[DFT (r2SCAN)] SrMgSi in P63/mmc: electron effective mass in the ab plane = 0.16 m_e, c-axis electron effective mass = 0.85 m_e
[r2SCAN+rVV10] C7H12Cl3NO4 in P-1: effective electron mass at 11° to the b* axis = 4.4 m_e, conduction-band effective mass at 9° from [10−1] = 5.7 m_e, m_n* at 24° to the bc-plane normal = 9.6 m_e
[DFT (r2SCAN)] CaZnOS in Pnma: conduction-band effective mass along b = 0.28 m_e, c-axis electron effective mass = 0.31 m_e, m_e*[100] = 0.39 m_e
[DFT (r2SCAN)] In2O3 in R-3, rhombohedral: electron effective mass in the ab plane = 0.21 m_e, c-axis electron effective mass = 0.24 m_e [measured: In2O3 (Ia-3): electron mass 0.3 m_e (crystalline); In2O3 (cubic, Ia-3): electron mass 0.3 m_e]
[DFT (r2SCAN)] Ba2Sc2O5 in Pnma: m_e*[100] = 0.68 m_e, conduction-band effective mass along b = 0.73 m_e, c-axis electron effective mass = 0.84 m_e
[r2SCAN+rVV10] Cs2I4RbTl in P2/m, monoclinic: conduction-band effective mass along b = 0.32 m_e, conduction-band effective mass at 11° from [101] = 0.67 m_e, conduction-band effective mass at 11° from [10−1] = 3.3 m_e
[r2SCAN+U] BaMnO4 in P212121, orthorhombic: m_e*[100] = 8.4 m_e, c-axis electron effective mass = 12 m_e, conduction-band effective mass along b = 15 m_e
[DFT (r2SCAN)] CuLaSSe2Sn in Cmcm, orthorhombic: m_e*[100] = 0.39 m_e, c-axis electron effective mass = 2.7 m_e, conduction-band effective mass along b = 2.8 m_e